DFT results

| Compound | Case | Functional | Remark | Initial-state Ga 1s binding-energy shift (relative to its element's mean in the defect-free film) [eV] | Initial-state Ga 1s binding-energy shift (relative to the same atom without the defect) [eV] |
|---|---|---|---|---|---|
| amorphous InGaZnO4 | Ga atom (bonded to 4 O; 3.51 Å from the defect) at interstitial H (charge +1; as a hydroxyl; nearest metals Ga at 2.5 Å, Zn at 2.5 Å, Zn at 2.5 Å, Zn at 2.6 Å and Ga at 3.0 Å) | DFT (r2SCAN) | not checked against measurements; a learned potential made the glass; without the cell's charged background, about 0.2 eV higher per unit of positive charge; with the core hole its sign may differ | 0.21 | 0.08 |